{"compound": "Hf5NbN6", "space_group": "C2/m", "method": "r2SCAN", "theoretical density [g/cm³]": 12.89, "energy relative to the most stable decomposition products [meV per atom]": 43, "E_coh [eV atom⁻¹]": 7.36, "electronic DOS g(EF) [per eV per atom]": 0.26}
{"compound": "monoclinic Ag1 Ca2 Ga3", "space_group": "Cm", "method": "linear response in r²SCAN", "λ": 0.43}
{"compound": "orthorhombic Y2W3O12", "space_group": "Pbcn", "method": "HSE06", "computed smallest valence-to-conduction band separation at the same k-point [eV]": 6.27, "computed band gap including spin-orbit coupling [eV]": 6.21, "theoretical density [g/cm³]": 4.24, "energy relative to the most stable decomposition products [meV per atom]": -62, "measured": "density = 4.4 g/cm³"}
{"compound": "cubic Bi1 In4 Sb3", "space_group": "P-43m", "method": "r²SCAN+rVV10", "hyperbolic window width ΔE [eV]": 0.00, "CIELAB chroma C*ab": 4, "CIELAB L*": 69, "color coordinate a*": 2, "colour coordinate b*": 4, "solar-weighted absorptance of a planar surface [%]": 58}
{"compound": "trigonal Bi2 Ca1 Mn2", "space_group": "P-3m1", "system": "gap: own, wavelength: 365, period: 100, width: 30, height: 150", "method": "Meep, on r²SCAN", "WGP extinction ratio at 365 nm [dB]": 31.7, "transmittance of the wire-grid polariser at a wavelength of 365 nm [%]": 65}
{"compound": "Li2HfN2", "space_group": "P-3m1", "method": "r2SCAN", "heat of formation [eV atom⁻¹]": -1.37}
{"compound": "triclinic Ag1 F6 Pt1", "space_group": "P-1", "method": "HSE06", "computed band gap [eV]": 1.73}
{"compound": "AgGa2AsSe2", "space_group": "I-4m2", "method": "r²SCAN+rVV10", "heat of formation [eV atom⁻¹]": -0.46}
{"compound": "orthorhombic Mo1 Sc1 Si1", "space_group": "Pnma", "method": "r2SCAN", "bulk modulus B [GPa]": 150}
{"compound": "trigonal Ga1 Pd3 Sc2 (10-10) surface", "space_group": "P-3m1", "method": "r2SCAN", "vacuum work function [eV]": 3.88}
{"compound": "TlCuHfSe3", "space_group": "Cmcm", "method": "r2SCAN", "phonon thermal conductivity κph in the direction where it is highest, from the Boltzmann equation with r2SCAN at room temperature [W/m·K]": 1.41}
{"compound": "LiCaAs", "space_group": "Pnma", "method": "HSE06", "computed smallest valence-to-conduction band separation at the same k-point [eV]": 1.82, "computed band gap including spin-orbit coupling [eV]": 1.76}